Relaxed structures from a DFT study of a Ga vacancy near the interface of pseudomorphic In0.5Ga0.5As on InP(001)

They can include metastable forms and reference structures, such as a clean host or a free molecule. Learned potentials proposed many of the starting structures, and made any amorphous part.

A periodic cell (As112Ga47In144P80, charge -3), relaxed in HSE06:
383
Lattice="11.8138 11.8138 0 -11.8138 11.8138 0 0 0 35.5036" pbc="T T T"
As -1.535 1.568 0.746
As 1.535 4.34 0.748
As -7.442 7.475 0.746
As -1.536 7.476 0.748
As 4.372 7.475 0.748
As -4.372 10.246 0.748
As 1.534 10.247 0.748
As 7.441 10.246 0.746
As -7.441 13.381 0.747
As -1.535 13.382 0.748
As 4.371 13.383 0.746
As -4.372 16.153 0.748
As 1.534 16.153 0.746
As 7.441 16.155 0.746
As -1.535 19.288 0.746
As 1.535 22.06 0.746
In 0 0 2.185
Ga -2.954 2.955 2.233
Ga 2.953 2.953 2.235
In -5.907 5.909 2.187
In -0.001 5.908 2.188
In 5.907 5.907 2.188
Ga -8.86 8.861 2.235
Ga -2.954 8.861 2.237
Ga 2.953 8.861 2.235
Ga 8.86 8.86 2.233
In -5.907 11.814 2.189
In -0.001 11.814 2.189
In 5.906 11.814 2.185
Ga -2.954 14.767 2.237
Ga 2.953 14.768 2.235
In -0.001 17.72 2.187
As -1.599 4.452 3.676
As 4.31 4.451 3.677
As -4.311 7.362 3.679
As 1.596 7.363 3.677
As -7.504 10.358 3.678
As -1.598 10.36 3.679
As 4.309 10.361 3.676
As 10.218 10.358 3.674
As -10.217 13.267 3.676
As -4.309 13.268 3.679
As 1.596 13.27 3.678
As 7.503 13.27 3.674
As -1.597 16.266 3.679
As 4.309 16.267 3.676
As -4.309 19.176 3.676
As 1.598 19.175 3.676
In -0.001 2.954 5.131
In -5.906 8.862 5.138
In -0.001 8.861 5.136
In 5.907 8.861 5.131
In -5.907 14.767 5.136
In -0.001 14.766 5.138
In 5.905 14.768 5.133
In 0.001 20.673 5.133
Ga -2.954 5.907 5.173
Ga 2.953 5.907 5.17
Ga -8.86 11.814 5.173
Ga -2.953 11.814 5.178
Ga 2.952 11.814 5.173
Ga 8.86 11.814 5.165
Ga -2.954 17.721 5.173
Ga 2.953 17.721 5.173
As -4.326 4.424 6.617
As 1.583 4.425 6.613
As -1.586 7.389 6.617
As 4.324 7.39 6.613
As -10.229 10.329 6.617
As -4.322 10.331 6.622
As 1.583 10.334 6.618
As 7.491 10.336 6.613
As -7.491 13.294 6.618
As -1.585 13.297 6.622
As 4.321 13.298 6.618
As 10.229 13.292 6.612
As -4.322 16.238 6.617
As 1.585 16.239 6.619
As -1.582 19.204 6.618
As 4.322 19.203 6.619
In 0.002 0.001 8.098
Ga 2.953 2.955 8.091
In -5.907 5.91 8.104
In 0 5.907 8.096
In 5.906 5.907 8.096
Ga -8.857 8.862 8.1
Ga -2.95 8.861 8.104
Ga 2.953 8.859 8.091
Ga 8.861 8.866 8.089
In -5.904 11.817 8.107
In -0.003 11.811 8.107
In 5.904 11.813 8.098
Ga -2.957 14.766 8.104
Ga 2.95 14.766 8.101
Ga 8.859 14.761 8.089
In -0.001 17.718 8.104
As -1.593 4.419 9.547
As -4.315 19.21 9.547
As 4.316 4.426 9.552
As -4.318 7.387 9.562
As 1.591 7.388 9.552
As -7.494 10.331 9.563
As -1.595 10.337 9.565
As 4.311 10.337 9.556
As 10.226 10.333 9.56
As -10.219 13.291 9.556
As -4.313 13.291 9.565
As 1.586 13.297 9.563
As 7.494 13.294 9.559
As -1.59 16.241 9.562
As 4.313 16.243 9.562
As 1.594 19.198 9.562
In 0.004 2.955 11.034
Ga -2.948 5.901 11.027
Ga 2.953 5.907 11.026
In 0.002 8.861 11.045
In 5.902 8.859 11.034
Ga -8.847 11.821 11.04
Ga 2.939 11.808 11.041
Ga 8.86 11.814 11.032
In -5.909 14.767 11.045
In 5.9 14.767 11.049
Ga -2.96 17.727 11.027
Ga 2.954 17.721 11.049
In 0.007 20.674 11.049
In -5.886 8.881 11.063
Ga -2.954 11.814 11.067
In -0.021 14.748 11.063
As -4.329 4.446 12.499
As 1.588 4.438 12.493
As -1.586 7.36 12.479
As 4.318 7.376 12.493
As -10.216 10.346 12.501
As -4.31 10.345 12.524
As 7.488 10.347 12.496
As 1.564 10.365 12.508
As -7.472 13.263 12.508
As -1.598 13.284 12.524
As 4.308 13.283 12.501
As 10.232 13.281 12.496
As -4.322 16.269 12.479
As 1.577 16.25 12.5
As -1.579 19.182 12.499
As 4.33 19.192 12.5
Ga -2.951 2.963 13.948
Ga 2.931 8.86 13.938
Ga -8.839 14.769 13.938
Ga -2.957 20.665 13.948
In -5.894 5.93 14.021
In 0.007 5.92 13.985
Ga -8.823 8.882 13.974
Ga -2.849 8.901 13.991
In -11.801 11.817 13.994
In 5.893 11.811 13.994
Ga -3.059 14.728 13.991
Ga 2.915 14.747 13.974
In -5.915 17.709 13.985
In -0.013 17.698 14.021
In -0.099 11.726 14.066
In -5.808 11.902 14.066
As -1.598 4.417 15.43
As 4.32 4.393 15.442
As -4.305 7.443 15.433
As 1.585 7.421 15.442
As -7.442 10.319 15.436
As 4.291 10.315 15.43
As 10.221 10.311 15.428
As -10.199 13.314 15.43
As 1.534 13.309 15.436
As 7.499 13.318 15.428
As -1.603 16.186 15.433
As 4.3 16.219 15.424
As -4.31 19.212 15.43
As 1.606 19.223 15.424
As -1.79 10.437 15.551
As -4.118 13.192 15.55
In -0.095 8.938 16.816
In -5.813 14.691 16.816
In 0.012 2.962 16.908
Ga -2.954 5.947 16.869
Ga 2.953 5.907 16.852
In 5.894 8.853 16.908
Ga -8.805 11.817 16.867
Ga 2.898 11.812 16.867
Ga 8.86 11.814 16.867
In 5.894 14.773 16.926
Ga -2.953 17.682 16.869
Ga 2.953 17.721 16.885
In 0.012 20.67 16.926
In -5.801 8.957 17.029
In -0.107 14.671 17.029
As -4.176 10.61 18.206
As -1.732 13.019 18.206
As -4.374 4.53 18.346
As -1.547 7.333 18.348
As -10.259 10.432 18.343
As 1.476 10.438 18.344
As 7.436 10.426 18.346
As -7.384 13.191 18.343
As 4.351 13.197 18.343
As 10.284 13.203 18.346
As -4.361 16.296 18.349
As 1.515 16.319 18.328
As -1.533 19.098 18.346
As 4.391 19.124 18.328
As 1.541 4.525 18.354
As 4.365 7.29 18.354
In -3.051 8.941 19.837
In -2.857 14.688 19.837
In -2.957 2.962 19.894
In -5.914 5.924 19.947
In -0.019 5.933 19.918
In -8.841 8.854 19.899
In 2.917 8.881 19.866
In -5.819 11.703 19.878
In -11.8 11.811 19.938
In 5.892 11.818 19.938
In -0.089 11.925 19.878
In -8.825 14.747 19.866
In 2.933 14.775 19.899
In -5.889 17.696 19.918
In 0.006 17.705 19.947
In -2.95 20.666 19.894
P 1.481 1.503 21.393
P -1.469 4.415 21.396
P -4.43 7.407 21.4
P 1.466 7.408 21.395
P 7.374 7.4 21.396
P -7.375 10.322 21.4
P -1.473 10.322 21.37
P 4.424 10.312 21.393
P -4.435 13.306 21.37
P 1.467 13.307 21.401
P 7.375 13.311 21.398
P -7.374 16.22 21.395
P -1.477 16.222 21.401
P 4.434 16.224 21.4
P 1.472 19.219 21.4
P -1.469 22.131 21.398
In -2.957 5.914 22.842
In 2.953 5.907 22.828
In -8.852 11.812 22.84
In -2.954 11.814 22.809
In 2.944 11.817 22.84
In 8.86 11.814 22.845
In -2.951 17.715 22.841
In 0.005 2.956 22.873
In -5.909 8.858 22.876
In -0.02 8.881 22.855
In 5.901 8.859 22.873
In -5.888 14.747 22.855
In 0.001 14.771 22.876
In 5.903 14.77 22.885
In 2.953 17.721 22.85
In 0.003 20.672 22.885
P -4.423 4.436 24.349
P 1.484 4.44 24.343
P -1.479 7.381 24.342
P 4.422 7.375 24.343
P -10.332 10.348 24.349
P -4.423 10.347 24.339
P 1.478 10.341 24.343
P 7.386 10.343 24.344
P -7.386 13.288 24.343
P -1.485 13.282 24.339
P 4.425 13.281 24.349
P 10.334 13.286 24.344
P -4.429 16.248 24.342
P -1.485 19.192 24.349
P 1.482 16.252 24.353
P 4.424 19.19 24.353
In -0.001 0.001 25.812
In -2.953 2.953 25.811
In -5.907 5.907 25.813
In -0.001 5.911 25.805
In -8.861 8.861 25.812
In -2.956 8.864 25.8
In 2.95 8.862 25.805
In 8.859 8.861 25.811
In -5.904 11.812 25.801
In -0.004 11.817 25.801
In 5.907 11.814 25.812
In -8.857 14.767 25.804
In -2.952 14.765 25.8
In 2.953 14.767 25.812
In -5.907 17.718 25.805
In -0.001 17.722 25.813
P 1.476 1.479 27.293
P -1.474 4.432 27.293
P 4.43 4.432 27.293
P -4.43 7.385 27.293
P 1.475 7.384 27.293
P 7.38 7.383 27.293
P -7.382 10.34 27.293
P -1.476 10.338 27.29
P 4.43 10.336 27.293
P 10.336 10.339 27.297
P -4.432 13.291 27.29
P 1.474 13.289 27.293
P 7.384 13.29 27.297
P -1.478 16.244 27.293
P 4.432 16.243 27.298
P 1.474 19.199 27.298
In 0 2.955 28.761
In -2.953 5.908 28.76
In 2.953 5.908 28.76
In -5.907 8.861 28.758
In -0.002 8.862 28.757
In 5.906 8.86 28.76
In -8.86 11.815 28.76
In -2.954 11.814 28.756
In 2.952 11.814 28.76
In 8.86 11.814 28.766
In -5.906 14.767 28.757
In -0.001 14.768 28.758
In 5.907 14.767 28.763
In -2.955 17.72 28.76
In 2.953 17.721 28.762
In -0.001 20.676 28.763
P -1.481 1.485 30.244
P -4.424 4.424 30.243
P 1.482 4.424 30.243
P -7.388 7.392 30.242
P -1.481 7.392 30.241
P 4.424 7.391 30.243
P -10.332 10.332 30.243
P -4.425 10.331 30.24
P 1.481 10.33 30.241
P 7.387 10.329 30.244
P -7.389 13.299 30.241
P -1.483 13.298 30.24
P 4.424 13.297 30.243
P -4.427 16.237 30.241
P 1.481 16.237 30.242
P -1.484 19.205 30.243
In 0 0.001 31.695
In -2.953 2.955 31.732
In 2.954 2.954 31.731
In -5.907 5.908 31.694
In 0 5.909 31.694
In 5.906 5.907 31.694
In -8.86 8.861 31.73
In -2.954 8.862 31.729
In 2.952 8.861 31.731
In 8.859 8.86 31.732
In -5.907 11.815 31.693
In -0.001 11.814 31.693
In 5.906 11.814 31.695
In -2.954 14.767 31.729
In 2.953 14.767 31.73
In -0.001 17.721 31.694
P -1.471 4.453 33.193
P 4.436 4.451 33.193
P -4.436 7.364 33.192
P 1.471 7.363 33.193
P -7.378 10.359 33.192
P -1.471 10.359 33.192
P 4.435 10.359 33.193
P 10.343 10.358 33.192
P -10.343 13.271 33.193
P -4.436 13.27 33.192
P 1.469 13.27 33.192
P 7.377 13.27 33.192
P -1.472 16.265 33.192
P 4.436 16.265 33.191
P -4.437 19.176 33.193
P 1.471 19.176 33.191
In 0 2.955 34.646
In -5.907 8.862 34.646
In -0.001 8.861 34.646
In 5.906 8.86 34.646
In -5.907 14.767 34.646
In -0.001 14.767 34.646
In 5.906 14.768 34.645
In 0 20.674 34.645
In -2.954 5.909 34.692
In 2.953 5.907 34.693
In -8.86 11.815 34.692
In -2.954 11.814 34.692
In 2.952 11.815 34.692
In 8.86 11.814 34.692
In -2.954 17.72 34.692
In 2.953 17.721 34.691
